S diffusion along the coherent interface of Ir(111) with Ru(0001), matched at 1:1 surface cells, rotated by 0°, Ru strained by 0.5% and 0.5%
functional: RPBE
remark: the same calculation in r2SCAN missed its lab check; an idealized interface
activation energy including any defect formation (along [-101]): 2.68 eV
activation energy including any defect formation (along [1-21]): 2.68 eV
activation energy in the easiest direction minus the bulk's: 0.06 eV
activation energy in the easiest direction minus the bulk's, plus the segregation energy: -0.18 eV

In_Ti in Ti5Si3(0001) (Si/Ti-terminated, site depth 0.2 Å)
functional: rev-vdW-DF2
height of In above the clean surface's top atoms: 0.10 Å
displacement of In from the lattice site: 0.36 Å
distance from In to the nearest Si: 2.74 Å
distance from In to the nearest Ti: 2.94 Å
Bader charge of In: -0.12 e
largest displacement of a host atom: 0.31 Å

Ir(111), with a quarter layer of O in fcc hollows (2×2), C atom (in C4CrO4; bonded to O and Cr; one of 3 alike) of reacted Cr(CO)6 (split into C4CrO4 (on Ir), CO2 (with O from the slab, with no bond to the surface) and CO (on Ir)), coverage 0.98 per nm²
functional: r2SCAN on r2SCAN+rVV10 geometries
remark: other products may be lower
Bader charge of C (ground state): 0.93 e
Bader charge of C (with the core hole, counting its charge): 0.30 e
adsorbate's gain of Bader electrons with the core hole (which overstates the charge transfer): 0.86
range of the initial-state C 1s shifts over the like atoms (highest less lowest): 0.27 eV

single B adatom on the Cu(110) surface
functional: GGA-PBEsol
remark: the same calculation in r2SCAN+rVV10 missed its lab check on barriers; the adatom is metastable, as it's lower once it enters or rearranges the surface
hopping diffusion barrier in the easiest direction: 0.225 eV
hopping diffusion barrier in the second easiest direction: 1.583 eV

GaAlAs2 (P-4m2) doped with beryllium to 6.8×10²⁰ cm⁻³ (6.25% of the gallium sites), chemically ordered alloy, periodic neutral impurities, r2SCAN lattice of the undoped host, spin-orbit coupling neglected
functional: r²SCAN
remark: the same calculation in HSE06 missed its lab check
rise of the absorption edge: 0.285 eV
optical effective mass of the holes: 0.489 m_e
unscreened plasma energy: 1.39 eV

cubic Ag in Fm-3m, No. 225, W diffusing by the vacancy mechanism, on the Ag sublattice, in a pair with one Ag vacancy
functional: optB86b-vdW on r2SCAN geometries
magnetic moment of W (at the transition state): 2.13 μB

wurtzite ZnO co-doped with Na (25% of cation sites) and In (25% of cation sites), zero pressure, one Zn24Na12In12O48 SQS
functional: HSE
remark: not checked against measurements
static permittivity perpendicular to c (at fixed strain): 9.43
static permittivity along c (at fixed strain): 11.11

amorphous In-Ga-Zn oxide (In:Ga:Zn = 3:1:2), O atom (bonded to 2 In and 2 Zn; 3.37 Å from the defect) at an O vacancy (charge 0; the missing O was bonded to 3 In; nearest metals In at 1.9 Å, In at 1.9 Å, In at 2.3 Å, Zn at 3.5 Å and Zn at 3.5 Å)
functional: LAK on r2SCAN geometries
remark: such values missed their lab check; a learned potential made the glass
quadrupole coupling C_Q of ¹⁷O: -1.91 MHz

rock salt AlN with Li on 12.5% of the cation sites and Si on 25% of the cation sites, stress-free, one quasi-random Al30Si12Li6N48 cell
functional: LDA
remark: the same calculation in r2SCAN+rVV10 missed its lab check
energy relative to the wurtzite phase: 220.2 meV per formula unit

interstitial V in amorphous Si3N4, lowest-energy site per supercell, averaged over supercells
functional: r²SCAN
remark: not checked against measurements; a learned potential made the glass; the guest binds to a flaw of the glass in some cells
transition level above valence band (+3/+2): 0.47 eV
transition level above valence band (+2/0): 1.47 eV

Ge(100)-(2×1) surface with one OH and one H per dimer (all OH on the same side of the dimer row), etch step (*Ge)2(*GeH)Ge(OH) + HBr(g) → (*Ge)2(*GeH)GeBr + H2O(g) (HBr replacing OH), the Ge atom with initial neighbours O 1.80 Å, Ge 2.44 Å, Ge 2.45 Å, Ge 2.52 Å, cleaving its 1.80 Å bond, 1.28 nm² slab cell
functional: r2SCAN+rVV10
remark: its k-points omit Γ, so the gap may be too wide; the saddle covers only a later part of the step
calculated gap of the thin slab with its surface states (at the transition state): 1.22 eV

CCHCHCHC adsorbed on Al/Ir-terminated IrAl(110) precovered with 15.6 Al per nm², 1.02 nm² cell
functional: optB88-vdW//rev-vdW-DF2
remark: the same calculation in rev-vdW-DF2 missed its lab check on clean surfaces
formation energy (against CH4(g) and H2(g)): 5.70 eV
change in adsorption energy from the clean surface (positive if weaker): -0.06 eV

decomposition of CoCl2* to CoCl* + Cl* over Co/Si-terminated CoSi(100) in the presence of coadsorbed N(CH3)2 (3.4 nm⁻²), periodic surface cell of 1.17 square nanometres
functional: harmonic transition-state theory on optB88-vdW//rev-vdW-DF2
remark: the same calculation in rev-vdW-DF2 missed its lab check on clean surfaces' barriers
log10 of the forward rate constant in s⁻¹ (200 °C): 9.1
log10 of the forward rate constant in s⁻¹ (300 °C): 9.8
log10 of the forward rate constant in s⁻¹ (400 °C): 10.3
log10 of the backward rate constant in s⁻¹ (300 °C, per site at unit coverages): 3.8
log10 of the reaction probability per collision from the gas (300 °C, if the layer doesn't block it): 0.0

reaction Ru(C6H6)(chd)* → Ru(C6H6)* + chd* on Al-terminated RuAl(100) precovered with 1.2 chd per nm², 1.61 nm² cell, chd: 1,3-cyclohexadiene
functional: RPBE//rev-vdW-DF2
remark: no saddle, and the path may rise further; the reactant is unbound in this method, so this means little
energy of the proposed path's top above the adsorbed reactant: 3.99 eV

a single Ag adatom on Rh(111) under 1.5% of biaxial compression
functional: transition-state theory on r2SCAN+rVV10 with PBEsol's prefactor
remark: not checked against measurements; the slab's magnetism may be an artefact; only a scale, as the barrier is under 3 kT
rate per path of hopping in the easiest direction (100 °C): 1.1e+11 s⁻¹
rate per path of hopping in the easiest direction (250 °C): 2.2e+11 s⁻¹
rate per path of hopping in the easiest direction (400 °C): 3.2e+11 s⁻¹

pristine Mo(110), band of the wag of CH2 bonded to three Mo (one mode per cell) at the reacting site after the step Me* → CH2* + H* (earlier: Me is adsorbed alone), slab model with a cell area of 1.1 nm²
functional: GGA-PBEsol
remark: such values missed their lab check in r2SCAN+rVV10; the product may have lower forms
harmonic wavenumber: 647 cm-1